Calculated properties

## breaking of the Si-Ge bond in a cluster model of SiGe, SiF3-Ge(GeH3)3, on reaction with F⁻ in the aqueous phase, 1 M etchant, 3 more waters treated explicitly, associative channel
LC-ωPBE-D3(BJ)/SMD//B3LYP-D4 results
remark: this method missed its lab check; the change with temperature is unreliable; rough, as its top isn't a saddle; ωB97M-V's barriers for Ge and SiGe are far above those from measured etch rates
per-bond log10 TST rate (rate in s⁻¹) for 1 M etchant at T = 80 °C: 4.7

## Si–O bond cleavage in Si(OH)2F-OSi(OH)3 (a cluster model of SiO2) by HF in aqueous solution, 1 M etchant, 4 more waters treated explicitly, associative channel
LC-ωPBE-D3(BJ)/SMD//B3LYP-D4 results
remark: this method missed its lab check; the change with temperature is unreliable
per-bond log10 TST rate (rate in s⁻¹) for 1 M etchant at T = 80 °C: 4.0

## hydrolysis of the Hf-O bond of Hf(OSiH3)2(OH)-OSiH3 under acidic conditions with H3O⁺ in aqueous solution (cluster model of a silicate of Hf), 3 extra explicit H2O, [etchant] = 1 M, hydrolysis pathway
r²SCAN-D4/SMD//B3LYP-D4 results
remark: this method missed its lab check; the change with temperature is unreliable; the metal has fewer neighbors than in many solids, so may react far more easily than its film; the metal may hold too few waters; ωB97M-V's barriers on metals are below measured ones; forms with a further bridge, which can be much lower, were left out
per-bond log10 TST rate (rate in s⁻¹) for 1 M etchant at T = 80 °C: 3.8
per-bond log10 TST rate (rate in s⁻¹) for 1 M etchant at T = 160 °C: 5.4

## aqueous-phase oxidative attack of H2O2 on the Ge–Ge bond of a GeH2(GeH3)-GeH3 cluster representing germanium, 6 additional explicit water molecules, 1 M etchant, single-step oxidation
PBE0-D3(BJ)/SMD//B3LYP-D4 results
remark: this method missed its lab check; the change with temperature is unreliable; another saddle is lower in this method; ωB97M-V's barriers for Ge and SiGe are far above those from measured etch rates
per-bond log10 TST rate (rate in s⁻¹) for 1 M etchant at T = 80 °C: -13.6

## the aqueous cleavage of the Si-O bond of SiF3-OSiH3 (a cluster model of SiO2) by HF2⁻, 1 further explicit water, etchant at 1 mol/L, associative path
LC-ωPBE-D3(BJ)/SMD//B3LYP-D4 results
remark: this method missed its lab check; the change with temperature is unreliable; with so few waters the barrier may be far off
per-bond log10 TST rate (rate in s⁻¹) for 1 M etchant at T = 80 °C: 6.8

## Si-O bond breaking by acid hydrolysis (H3O⁺, aqueous) in the Si(CH3)3-OH cluster model of a low-dielectric-constant organosilicate, extra explicit H2O: 3, etchant: 1 mol/L, pathway: direct, no adduct
r²SCAN-D4/SMD//B3LYP-D4 results
remark: this method missed its lab check; the change with temperature is unreliable; a lower path may exist; probably too high, as the hydronium must stay beside the bond
per-bond log10 TST rate (rate in s⁻¹) for 1 M etchant at T = 80 °C: 0.8
per-bond log10 TST rate (rate in s⁻¹) for 1 M etchant at T = 160 °C: 1.7

## Si-Si scission by OH⁻(aq) (Si model cluster: SiH(SiH3)2-SiH3), cluster-continuum, 1 added explicit waters, etchant at 1 M, addition–elimination via an adduct
ωB97M-V/C-PCM//B3LYP-D4 results
remark: this method missed its lab check; the change with temperature is unreliable; with so few waters the barrier may be far off
per-bond log10 TST rate (rate in s⁻¹) for 1 M etchant at T = 80 °C: 7.0

## cleavage of the Si–Ge bond by aqueous OH⁻ in the SiH2F-GeH3 cluster model of SiGe, 1 M etchant, 3 more waters treated explicitly, associative channel
DLPNO-CCSD(T)/CBS//B3LYP-D4 plus ωB97M-V/SMD solvation results
remark: this method missed its lab check; the change with temperature is unreliable; rough, as its top isn't a saddle; ωB97M-V's barriers for Ge and SiGe are far above those from measured etch rates
per-bond log10 TST rate (rate in s⁻¹) for 1 M etchant at T = 80 °C: 6.7